Formula  Symmetry  Functional  Result
Y6FeAl2 intermetallic  P-62m, No. 189  DFT-r2SCAN  ε″ (interband, 0.5 eV) 42; ε″ (interband, 0.75 eV) 43; ε″ (interband, 1 eV) 36; ε″ (interband, 1.25 eV) 22; ε″ (interband, 1.5 eV) 20; ε″ (interband, 2 eV) 12
La6Rh3Sn intermetallic  P21/m, No. 11  DFT-r2SCAN  volume per atom 30.4 Å^3/atom